Within r2SCAN meta-GGA, Al2 S4 Sr1 (space group No. 97) is found to have a formation energy per atom of -1.67 eV per atom.

Within r²SCANh, Ge1 Mg2 S4 (space group No. 62) is found to have a formation energy per atom of -1.19 eV per atom.

B1 Ni1 Ta1 (space group No. 59) was studied in r2SCAN meta-GGA, where its formation energy per atom equals -0.62 eV per atom.

Within r²SCAN+U, B2 Mn1 O8 Si2 (space group No. 163) is found to have a formation energy per atom of -2.78 eV per atom.

Al1 La1 Mn3 N4 (space group No. 84) was studied in HSE06 hybrid DFT, where its formation energy per atom equals -0.89 eV per atom.

Fe10 O30 V9 (space group No. 1) was studied in r²SCAN+U, where its formation energy per atom equals -2.07 eV per atom.

Ag2SiO5 (space group P-1) was studied in r2SCAN meta-GGA, where its formation energy per atom equals -1.16 eV per atom.

Ce1 Nb2 Sb4 (space group No. 12) was studied in r²SCAN+rVV10, where its formation energy per atom equals -0.39 eV per atom.

Within r2SCAN meta-GGA, N2 Th1 Ti6 (space group No. 18) is found to have a formation energy per atom of -0.95 eV per atom.

Fe1 Pb2 Sb1 (space group No. 11) was studied in r²SCAN+rVV10, where its formation energy per atom equals 0.19 eV per atom.

YAuO2 (space group R-3m) was studied in r2SCAN meta-GGA, where its formation energy per atom equals -2.44 eV per atom.

Al1 Cr1 F1 O4 (space group No. 12) was studied in r²SCAN+rVV10, where its formation energy per atom equals -2.49 eV per atom.

Within r2SCAN meta-GGA, Au4 Cs3 Na1 (space group No. 217) is found to have a formation energy per atom of -0.26 eV per atom.

Within r²SCAN+rVV10, Al1 O6 Sn1 Ta1 (space group No. 150) is found to have a formation energy per atom of -2.75 eV per atom.

Within r2SCAN meta-GGA, Ti4CrMnInAl (space group P4/mmm) is found to have a formation energy per atom of -0.20 eV per atom.

Ba2 Bi1 Co1 O5 (space group No. 57) was studied in r²SCAN+U, where its formation energy per atom equals -2.09 eV per atom.

Within r2SCAN meta-GGA, Ta3CoB4 (space group Cmcm) is found to have a formation energy per atom of -0.74 eV per atom.

Within r²SCAN+rVV10, SnMoN2 (space group P-6m2) is found to have a formation energy per atom of -0.11 eV per atom.

Within r2SCAN meta-GGA, Ca1 N2 Ti1 (space group No. 129) is found to have a formation energy per atom of -1.64 eV per atom.

Within r2SCAN meta-GGA, Mg3 O5 Sr2 (space group No. 63) is found to have a formation energy per atom of -2.90 eV per atom.

Within r2SCAN meta-GGA, La1 O5 Ti1 Y1 (space group No. 14) is found to have a formation energy per atom of -3.68 eV per atom.

Within r2SCAN meta-GGA, Fe2Rh3Si (space group P4/mmm) is found to have a formation energy per atom of -0.42 eV per atom.

Within r²SCAN+rVV10, ScAlZrSe5 (space group Pm) is found to have a formation energy per atom of -1.50 eV per atom.

Within r2SCAN meta-GGA, C2 Co1 Hf4 (space group No. 63) is found to have a formation energy per atom of -0.70 eV per atom.